Computed values

Crystal; Space group; Case; Functional; Remark; Result
HfAu; P4/nmm; r2SCAN structure; LAK + Boltzmann transport with a constant mean free path; "the same calculation in r2SCAN missed its lab check; a component's sign depends on the scattering that is assumed"; "ordinary low-field Hall coefficient R_H for B ∥ a at 295 K (negative for electrons) 1.09 ×10⁻¹⁰ m³/C; weak-field ordinary Hall constant at 295 K for a c-axis field (positive if hole-like) 1.52 ×10⁻¹⁰ m³/C; direction-averaged ordinary low-field Hall coefficient R_H at 295 K (negative for electrons) 1.23 ×10⁻¹⁰ m³/C"
Zr6CoAs2; P-62m; r2SCAN structure; PBEsol + Boltzmann transport with a constant relaxation time; "the same calculation in r2SCAN missed its lab check on Hall coefficients for a constant mean free path; so anisotropic that a polycrystal's value can lie far from the mean"; "ordinary low-field Hall coefficient R_H for B ∥ a at 295 K (negative for electrons) -1.29 ×10⁻¹⁰ m³/C; weak-field ordinary Hall constant at 295 K for a c-axis field (positive if hole-like) 3.15 ×10⁻¹⁰ m³/C; direction-averaged ordinary low-field Hall coefficient R_H at 295 K (negative for electrons) 0.190 ×10⁻¹⁰ m³/C"
BaCu2P4; Fddd; r2SCAN structure, axes a < b < c; r²SCAN + Boltzmann transport with a constant mean free path; "this method missed its lab check; the bands' parts of the mean Hall coefficient nearly cancel, so unequal scattering could change even its sign"; "ordinary low-field Hall coefficient R_H for B ∥ a at 295 K (negative for electrons) -7.93 ×10⁻¹⁰ m³/C; ordinary Hall coefficient for B ∥ b and ω_cτ ≪ 1 at 295 K (R_H < 0 for electrons) 7.18 ×10⁻¹⁰ m³/C; weak-field ordinary Hall constant at 295 K for a c-axis field (positive if hole-like) 5.30 ×10⁻¹⁰ m³/C; direction-averaged ordinary low-field Hall coefficient R_H at 295 K (negative for electrons) 1.52 ×10⁻¹⁰ m³/C"
ZrHg3; Pm-3m; r2SCAN structure; PBEsol + Boltzmann transport with a constant mean free path; "the same calculation in r2SCAN missed its lab check; the lattice has imaginary phonons at 295 K in one or more functionals; the mean Hall coefficient's sign depends on the scattering that is assumed"; ordinary Hall coefficient R_0 in the weak-field limit at 295 K (negative for electron-like carriers) 2.06 ×10⁻¹⁰ m³/C
CaPtSi; P21/c; r2SCAN structure, axes b < a < c; r²SCAN + Boltzmann transport with a constant mean free path; "this method missed its lab check; a component's sign depends on the scattering that is assumed; the bands' parts of the mean Hall coefficient nearly cancel, so unequal scattering could change even its sign"; direction-averaged ordinary low-field Hall coefficient R_H at 295 K (negative for electrons) 2.81 ×10⁻¹⁰ m³/C
CuAu-type MgIn; -; r2SCAN structure; r²SCAN + Boltzmann transport with a constant mean free path; "this method missed its lab check; the mean Hall coefficient's sign depends on the scattering that is assumed; the bands' parts of the mean Hall coefficient nearly cancel, so unequal scattering could change even its sign"; "ordinary low-field Hall coefficient R_H for B ∥ a at 295 K (negative for electrons) -0.221 ×10⁻¹⁰ m³/C; weak-field ordinary Hall constant at 295 K for a c-axis field (positive if hole-like) 0.103 ×10⁻¹⁰ m³/C; direction-averaged ordinary low-field Hall coefficient R_H at 295 K (negative for electrons) -0.113 ×10⁻¹⁰ m³/C"
Lu3Ni7B2; P63/mmc; r2SCAN structure; r²SCAN+SOC + Boltzmann transport with a constant mean free path; the same calculation in r2SCAN missed its lab check; "ordinary low-field Hall coefficient R_H for B ∥ a at 295 K (negative for electrons) -3.61 ×10⁻¹⁰ m³/C; weak-field ordinary Hall constant at 295 K for a c-axis field (positive if hole-like) -0.212 ×10⁻¹⁰ m³/C; direction-averaged ordinary low-field Hall coefficient R_H at 295 K (negative for electrons) -2.48 ×10⁻¹⁰ m³/C"
HfBi2; Pnnm; r2SCAN structure, axes c < a < b; r²SCAN+SOC + Boltzmann transport with a constant mean free path; "the same calculation in r2SCAN missed its lab check; without dispersion, so weakly bound layers or chains may lie too far apart; the mean Hall coefficient's sign depends on the scattering that is assumed; so anisotropic that a polycrystal's value can lie far from the mean"; "ordinary low-field Hall coefficient R_H for B ∥ a at 295 K (negative for electrons) 18.3 ×10⁻¹⁰ m³/C; ordinary Hall coefficient for B ∥ b and ω_cτ ≪ 1 at 295 K (R_H < 0 for electrons) -13.2 ×10⁻¹⁰ m³/C; weak-field ordinary Hall constant at 295 K for a c-axis field (positive if hole-like) -15.9 ×10⁻¹⁰ m³/C; direction-averaged ordinary low-field Hall coefficient R_H at 295 K (negative for electrons) -3.60 ×10⁻¹⁰ m³/C"
Pt5AlP; P4/mmm; r2SCAN structure; LAK + Boltzmann transport with a constant mean free path; "the same calculation in r2SCAN missed its lab check; a component's sign depends on the scattering that is assumed"; "ordinary low-field Hall coefficient R_H for B ∥ a at 295 K (negative for electrons) -0.699 ×10⁻¹⁰ m³/C; weak-field ordinary Hall constant at 295 K for a c-axis field (positive if hole-like) 24.8 ×10⁻¹⁰ m³/C; direction-averaged ordinary low-field Hall coefficient R_H at 295 K (negative for electrons) 7.80 ×10⁻¹⁰ m³/C"
SrCu2Ge2; I4/mmm; r2SCAN structure; LAK + Boltzmann transport with a constant mean free path; the same calculation in r2SCAN missed its lab check; "ordinary low-field Hall coefficient R_H for B ∥ a at 295 K (negative for electrons) 1.22 ×10⁻¹⁰ m³/C; weak-field ordinary Hall constant at 295 K for a c-axis field (positive if hole-like) -0.499 ×10⁻¹⁰ m³/C; direction-averaged ordinary low-field Hall coefficient R_H at 295 K (negative for electrons) 0.648 ×10⁻¹⁰ m³/C"
Pd3As; I-4; r2SCAN structure; r²SCAN + Boltzmann transport with a constant relaxation time; "this method missed its lab check on Hall coefficients for a constant mean free path; the mean Hall coefficient's sign depends on the scattering that is assumed; so anisotropic that a polycrystal's value can lie far from the mean"; "ordinary low-field Hall coefficient R_H for B ∥ a at 295 K (negative for electrons) 0.147 ×10⁻¹⁰ m³/C; weak-field ordinary Hall constant at 295 K for a c-axis field (positive if hole-like) 6.31 ×10⁻¹⁰ m³/C; direction-averaged ordinary low-field Hall coefficient R_H at 295 K (negative for electrons) 2.20 ×10⁻¹⁰ m³/C"
LaRhSn; P-62m; r2SCAN structure; LAK + Boltzmann transport with a constant mean free path; the same calculation in r2SCAN missed its lab check; "ordinary low-field Hall coefficient R_H for B ∥ a at 295 K (negative for electrons) -0.331 ×10⁻¹⁰ m³/C; weak-field ordinary Hall constant at 295 K for a c-axis field (positive if hole-like) 6.08 ×10⁻¹⁰ m³/C; direction-averaged ordinary low-field Hall coefficient R_H at 295 K (negative for electrons) 1.81 ×10⁻¹⁰ m³/C"
potarite (PdHg); -; r2SCAN structure; r²SCAN+SOC + Boltzmann transport with a constant relaxation time; the same calculation in r2SCAN missed its lab check on Hall coefficients for a constant mean free path; "ordinary low-field Hall coefficient R_H for B ∥ a at 295 K (negative for electrons) -0.507 ×10⁻¹⁰ m³/C; weak-field ordinary Hall constant at 295 K for a c-axis field (positive if hole-like) 0.884 ×10⁻¹⁰ m³/C; direction-averaged ordinary low-field Hall coefficient R_H at 295 K (negative for electrons) -0.043 ×10⁻¹⁰ m³/C"
Sr2Au6Ga3; R-3c; r2SCAN structure; HSE06 + Boltzmann transport with a constant mean free path; the same calculation in r2SCAN missed its lab check; "ordinary low-field Hall coefficient R_H for B ∥ a at 295 K (negative for electrons) -11.3 ×10⁻¹⁰ m³/C; weak-field ordinary Hall constant at 295 K for a c-axis field (positive if hole-like) -6.17 ×10⁻¹⁰ m³/C; direction-averaged ordinary low-field Hall coefficient R_H at 295 K (negative for electrons) -9.59 ×10⁻¹⁰ m³/C"
YAuSn; P63mc; r2SCAN structure; HSE06 + Boltzmann transport with a constant mean free path; "the same calculation in r2SCAN missed its lab check; the mean Hall coefficient's sign depends on the scattering that is assumed"; "ordinary low-field Hall coefficient R_H for B ∥ a at 295 K (negative for electrons) -66.8 ×10⁻¹⁰ m³/C; weak-field ordinary Hall constant at 295 K for a c-axis field (positive if hole-like) 26.9 ×10⁻¹⁰ m³/C; direction-averaged ordinary low-field Hall coefficient R_H at 295 K (negative for electrons) -35.6 ×10⁻¹⁰ m³/C"
ScRh6P4; P-6; r2SCAN structure; HSE06 + Boltzmann transport with a constant mean free path; "the same calculation in r2SCAN missed its lab check; so anisotropic that a polycrystal's value can lie far from the mean"; "ordinary low-field Hall coefficient R_H for B ∥ a at 295 K (negative for electrons) 1.55 ×10⁻¹⁰ m³/C; weak-field ordinary Hall constant at 295 K for a c-axis field (positive if hole-like) -5.20 ×10⁻¹⁰ m³/C; direction-averaged ordinary low-field Hall coefficient R_H at 295 K (negative for electrons) -0.700 ×10⁻¹⁰ m³/C"
NaCl-type LuBi; -; r2SCAN structure; r²SCAN+SOC + Boltzmann transport with a constant mean free path; "the same calculation in r2SCAN missed its lab check; without dispersion, so weakly bound layers or chains may lie too far apart; the mean Hall coefficient's sign depends on the scattering that is assumed"; ordinary Hall coefficient R_0 in the weak-field limit at 295 K (negative for electron-like carriers) -11.9 ×10⁻¹⁰ m³/C
Na3Hg2; P42/mnm; r2SCAN structure; r²SCAN+SOC + Boltzmann transport with a constant mean free path; "the same calculation in r2SCAN missed its lab check; so anisotropic that a polycrystal's value can lie far from the mean"; "ordinary low-field Hall coefficient R_H for B ∥ a at 295 K (negative for electrons) 2.64 ×10⁻¹⁰ m³/C; weak-field ordinary Hall constant at 295 K for a c-axis field (positive if hole-like) -17.0 ×10⁻¹⁰ m³/C; direction-averaged ordinary low-field Hall coefficient R_H at 295 K (negative for electrons) -3.90 ×10⁻¹⁰ m³/C"
LaPtGe; I41md; r2SCAN structure; r²SCAN + Boltzmann transport with a constant relaxation time; this method missed its lab check on Hall coefficients for a constant mean free path; "ordinary low-field Hall coefficient R_H for B ∥ a at 295 K (negative for electrons) 4.73 ×10⁻¹⁰ m³/C; weak-field ordinary Hall constant at 295 K for a c-axis field (positive if hole-like) -0.066 ×10⁻¹⁰ m³/C; direction-averaged ordinary low-field Hall coefficient R_H at 295 K (negative for electrons) 3.13 ×10⁻¹⁰ m³/C"
Hf2InC MAX phase; P63/mmc; r2SCAN structure; HSE06 + Boltzmann transport with a constant mean free path; "the same calculation in r2SCAN missed its lab check; the mean Hall coefficient's sign depends on the scattering that is assumed; so anisotropic that a polycrystal's value can lie far from the mean"; "ordinary low-field Hall coefficient R_H for B ∥ a at 295 K (negative for electrons) -0.283 ×10⁻¹⁰ m³/C; weak-field ordinary Hall constant at 295 K for a c-axis field (positive if hole-like) 3.53 ×10⁻¹⁰ m³/C; direction-averaged ordinary low-field Hall coefficient R_H at 295 K (negative for electrons) 0.988 ×10⁻¹⁰ m³/C"
MgIr3Si7; R-3c; r2SCAN structure; LAK + Boltzmann transport with a constant mean free path; the same calculation in r2SCAN missed its lab check; "ordinary low-field Hall coefficient R_H for B ∥ a at 295 K (negative for electrons) 6.76 ×10⁻¹⁰ m³/C; weak-field ordinary Hall constant at 295 K for a c-axis field (positive if hole-like) 9.13 ×10⁻¹⁰ m³/C; direction-averaged ordinary low-field Hall coefficient R_H at 295 K (negative for electrons) 7.55 ×10⁻¹⁰ m³/C"
Sr5Sn3; I4/mcm; r2SCAN structure; LAK + Boltzmann transport with a constant mean free path; "the same calculation in r2SCAN missed its lab check; the structure isn't fully relaxed; its Fermi surface is small, so slight doping could change this greatly; a component's sign depends on the scattering that is assumed"; "ordinary low-field Hall coefficient R_H for B ∥ a at 295 K (negative for electrons) -135 ×10⁻¹⁰ m³/C; weak-field ordinary Hall constant at 295 K for a c-axis field (positive if hole-like) -37.3 ×10⁻¹⁰ m³/C; direction-averaged ordinary low-field Hall coefficient R_H at 295 K (negative for electrons) -103 ×10⁻¹⁰ m³/C"
Pt5AgSi; P4/mmm; r2SCAN structure; PBEsol + Boltzmann transport with a constant mean free path; "the same calculation in r2SCAN missed its lab check; the mean Hall coefficient's sign depends on the scattering that is assumed; may not be converged"; "ordinary low-field Hall coefficient R_H for B ∥ a at 295 K (negative for electrons) 0.698 ×10⁻¹⁰ m³/C; weak-field ordinary Hall constant at 295 K for a c-axis field (positive if hole-like) 0.487 ×10⁻¹⁰ m³/C; direction-averaged ordinary low-field Hall coefficient R_H at 295 K (negative for electrons) 0.628 ×10⁻¹⁰ m³/C"
SrTl; Pm-3m; r2SCAN structure; r²SCAN + Boltzmann transport with a constant mean free path; "this method missed its lab check; the bands' parts of the mean Hall coefficient nearly cancel, so unequal scattering could change even its sign"; ordinary Hall coefficient R_0 in the weak-field limit at 295 K (negative for electron-like carriers) 0.587 ×10⁻¹⁰ m³/C
anti-CdI2-type Ti2O; -; r2SCAN structure; HSE06 + Boltzmann transport with a constant relaxation time; "the same calculation in r2SCAN missed its lab check on Hall coefficients for a constant mean free path; a component's sign depends on the scattering that is assumed"; "ordinary low-field Hall coefficient R_H for B ∥ a at 295 K (negative for electrons) -3.88 ×10⁻¹⁰ m³/C; weak-field ordinary Hall constant at 295 K for a c-axis field (positive if hole-like) -1.37 ×10⁻¹⁰ m³/C; direction-averaged ordinary low-field Hall coefficient R_H at 295 K (negative for electrons) -3.04 ×10⁻¹⁰ m³/C"
ZrAu4; Pnma; r2SCAN structure, axes b < a < c; r²SCAN+SOC + Boltzmann transport with a constant mean free path; the same calculation in r2SCAN missed its lab check; "ordinary low-field Hall coefficient R_H for B ∥ a at 295 K (negative for electrons) -2.45 ×10⁻¹⁰ m³/C; ordinary Hall coefficient for B ∥ b and ω_cτ ≪ 1 at 295 K (R_H < 0 for electrons) -2.34 ×10⁻¹⁰ m³/C; weak-field ordinary Hall constant at 295 K for a c-axis field (positive if hole-like) -1.74 ×10⁻¹⁰ m³/C; direction-averaged ordinary low-field Hall coefficient R_H at 295 K (negative for electrons) -2.17 ×10⁻¹⁰ m³/C"
SrSi2; P4332; r2SCAN structure; PBEsol + Boltzmann transport with a constant mean free path; "the same calculation in r2SCAN missed its lab check; it has a gap, or nearly one, in some functional, so may be no metal"; ordinary Hall coefficient R_0 in the weak-field limit at 295 K (negative for electron-like carriers) 47.9 ×10⁻¹⁰ m³/C
Pt3Si; Pnma; r2SCAN structure, axes c < a < b; HSE06 + Boltzmann transport with a constant mean free path; "the same calculation in r2SCAN missed its lab check; a component's sign depends on the scattering that is assumed"; "ordinary low-field Hall coefficient R_H for B ∥ a at 295 K (negative for electrons) 5.86 ×10⁻¹⁰ m³/C; ordinary Hall coefficient for B ∥ b and ω_cτ ≪ 1 at 295 K (R_H < 0 for electrons) -4.52 ×10⁻¹⁰ m³/C; weak-field ordinary Hall constant at 295 K for a c-axis field (positive if hole-like) 9.90 ×10⁻¹⁰ m³/C; direction-averaged ordinary low-field Hall coefficient R_H at 295 K (negative for electrons) 3.75 ×10⁻¹⁰ m³/C"
Ta6Ga5; P63/mmc; r2SCAN structure; PBEsol + Boltzmann transport with a constant mean free path; the same calculation in r2SCAN missed its lab check; "ordinary low-field Hall coefficient R_H for B ∥ a at 295 K (negative for electrons) 7.08 ×10⁻¹⁰ m³/C; weak-field ordinary Hall constant at 295 K for a c-axis field (positive if hole-like) 8.76 ×10⁻¹⁰ m³/C; direction-averaged ordinary low-field Hall coefficient R_H at 295 K (negative for electrons) 7.64 ×10⁻¹⁰ m³/C"
LaPt; Cmcm; r2SCAN structure, axes a < c < b; r²SCAN + Boltzmann transport with a constant mean free path; this method missed its lab check; "ordinary low-field Hall coefficient R_H for B ∥ a at 295 K (negative for electrons) -1.94 ×10⁻¹⁰ m³/C; ordinary Hall coefficient for B ∥ b and ω_cτ ≪ 1 at 295 K (R_H < 0 for electrons) -0.475 ×10⁻¹⁰ m³/C; weak-field ordinary Hall constant at 295 K for a c-axis field (positive if hole-like) -0.659 ×10⁻¹⁰ m³/C; direction-averaged ordinary low-field Hall coefficient R_H at 295 K (negative for electrons) -1.02 ×10⁻¹⁰ m³/C"
ZrRhSn; P-62m; r2SCAN structure; r²SCAN+SOC + Boltzmann transport with a constant mean free path; "the same calculation in r2SCAN missed its lab check; so anisotropic that a polycrystal's value can lie far from the mean"; "ordinary low-field Hall coefficient R_H for B ∥ a at 295 K (negative for electrons) 15.7 ×10⁻¹⁰ m³/C; weak-field ordinary Hall constant at 295 K for a c-axis field (positive if hole-like) 38.6 ×10⁻¹⁰ m³/C; direction-averaged ordinary low-field Hall coefficient R_H at 295 K (negative for electrons) 23.3 ×10⁻¹⁰ m³/C"
ZrPdGe; Pnma; r2SCAN structure, axes b < a < c; HSE06 + Boltzmann transport with a constant relaxation time; "the same calculation in r2SCAN missed its lab check on Hall coefficients for a constant mean free path; its Fermi surface is small, so slight doping could change this greatly"; "ordinary low-field Hall coefficient R_H for B ∥ a at 295 K (negative for electrons) -211 ×10⁻¹⁰ m³/C; ordinary Hall coefficient for B ∥ b and ω_cτ ≪ 1 at 295 K (R_H < 0 for electrons) 106 ×10⁻¹⁰ m³/C; weak-field ordinary Hall constant at 295 K for a c-axis field (positive if hole-like) 87.9 ×10⁻¹⁰ m³/C; direction-averaged ordinary low-field Hall coefficient R_H at 295 K (negative for electrons) -5.76 ×10⁻¹⁰ m³/C"